First-principles data

At the LAK on r2SCAN geometries level, an In atom (bonded to 6 O; 3.75 Å from the defect) at interstitial H (charge -1; as a hydroxyl; nearest metals Ga at 2.4 Å, Zn at 2.5 Å, Zn at 2.5 Å, Ga at 2.8 Å and In at 3.0 Å) in amorphous In-Ga-Zn oxide (In:Ga:Zn = 1:4:1) (remark: such values missed their lab check, which had only other elements; a learned potential made the glass; it may ionize in a larger cell; metals trap two of the electrons, and in HSE06 such forms are almost never as stable as charge +1) shows a ¹¹⁵In quadrupolar coupling constant C_Q of -289 MHz.
At the optB88-vdW//r2SCAN+rVV10 level, the reaction HfCp(NMe2)3 → Hf(C5H5)(NMe2)2* + NMe2* (HfCp(NMe2)3 = (cyclopentadienyl)tris(dimethylamido)hafnium) at a full inhibitor layer of acetylacetone (enol) (bound by Hacac → C5H7O2* + ½ H2; 2.5 per nm²) on bare Ru(0001) (1.57 nm² cell) (remark: not checked against measurements; the inhibitors move aside, over an unknown barrier) shows a final-state energy with products adsorbed, relative to reactants at infinite separation of 0.01 eV.
At the DFT-HSE06 level, Ir_i in quartz (SiO2) [P3221] (μ_tot(q = +3) = 0 μB, μ_tot(q = +2) = 1 μB, q = +2 in a metastable atomic configuration) (remark: an unsure charge correction) shows a mass-weighted displacement ΔQ between charge states +3 and +2 of 7.22 amu^½ Å and a max. atomic displacement, +3/+2 of 0.36 Å.
According to PBE0-D3(BJ)//ωB97X-D3(BJ), the gas-phase dissociative electron attachment e⁻ + SiHEt3 → SiEt3 + H⁻ (remark: not checked against measurements) has a thermodynamic energy threshold E_thr at 0 K of 3.20 eV.
At the HSE06 on r2SCAN geometries level, a Ga atom (bonded to 4 O; 3.94 Å from the defect) at interstitial H (charge +1; as a hydroxyl; nearest metals Ga at 2.5 Å, In at 2.5 Å, In at 2.6 Å, Ga at 2.7 Å and In at 2.8 Å) in amorphous 4:2:3 indium-gallium-zinc oxide (remark: such values missed their lab check; a learned potential made the glass) shows a ⁷¹Ga quadrupole coupling C_Q (eQV_zz/h) of 15.1 MHz.
According to r2SCAN+rVV10//rev-vdW-DF2, CH2CO* → CH2C* + O* on Ni(111) (remark: not checked against measurements) has a reaction energy at infinite separation of the adsorbed species of -0.48 eV.
According to HSE06-D3(BJ)//r2SCAN+rVV10, the reaction O-H* + HfCl4 → O-HfCl3* + HCl (first ligand exchange) on hydroxylated α-Al2O3(0001), with 5.1 terminal OH and 5.1 bridging OH per nm² (cell area 1.37 nm²) (remark: not checked against measurements) has a ΔE_rxn (separated reactants → separated products) of -0.61 eV, a reaction energy ΔE from non-interacting reactants to adsorbed products, desorption not included of -0.82 eV and an energy cost of releasing the product molecule from the surface into the gas phase of 0.21 eV.
According to HSE06+D3(BJ)//r2SCAN+rVV10, the clean α-MoO3(010) surface with an adsorbed Mo_4 cluster (lowest total energy among the structures sampled, no cluster-surface reaction) (remark: the same calculation in r2SCAN+rVV10 missed its lab check; an atom lies within the surface; a larger cell may hold a lower, longer shape; the program warned about an electronic state) has an energy gain per atom on clustering of isolated adatoms (positive if clustering is favourable) of 0.20 eV, an Eb/n relative to isolated gas-phase atoms (positive = bound) of 4.86 eV and a splitting energy into 2-atom + 2-atom adsorbed clusters of 0.03 eV.
According to rev-vdW-DF2, CH3C(CH)OH adsorbed on CoAl(110) exposing both Al and Co atoms has a Bader charge on the adsorbate (net) of -0.97 e, a ΔΦ (after minus before adsorption) at one adsorbate per 0.91 nm² of -0.67 eV and an upper end of the adsorbate's harmonic vibrational spectrum of 3436 cm-1.
According to DFT-r2SCAN, an O atom (neighbours Ga at 1.85 Å (which has 4 O), Zn at 1.96 Å (4 O), In at 2.18 Å (5 O), Ga at 2.34 Å (4 O); 2.41 Å from the defect) at an O vacancy holding one H (charge +1; as H on metal; the missing O was bonded to 1 In, 1 Ga and 2 Zn; nearest metals Ga at 1.9 Å, Zn at 2.0 Å, In at 2.3 Å, Zn at 2.6 Å and Ga at 3.5 Å) in InGaZnO4 in a low-density amorphous state at 5.53 g/cm³ (remark: not checked against measurements; a learned potential made the glass; without the cell's charged background, about 0.2 eV higher per unit of positive charge; with the core hole its sign may differ) has an O 1s binding energy shift in the initial-state approximation, relative to the O mean in the pristine film of 0.16 eV and an initial-state contribution to the O 1s binding energy shift, referenced to the same atom with no defect present of 0.53 eV.
According to rev-vdW-DF2//r2SCAN+rVV10, the reaction SiH3CH3(g) → SiH2CH3* + H* (dissociative adsorption; SiH2CH3 goes to the Ge atom and H to the Si atom) at two neighbouring rebonded atoms at a step's foot (bare Si and bare Ge) on otherwise H-passivated Si(001)-2×1 surface with rebonded SB steps (4.73 nm² supercell) (remark: not checked against measurements) has an adsorption energy prior to reaction, negative for binding of -0.72 eV and an energy change on going from the separated reactants to the product of -2.27 eV.
At the B3LYP-D4/C-PCM level, the second intermediate in the aqueous cleavage of the Si-O bond of Si(OH)F2-OSiH3 (a cluster model of SiO2) by F⁻ (3 further explicit waters, etchant at 1 mol/L, associative path; at this point: adduct) shows a length of the Si–O bond to the leaving group of 1.716 Å.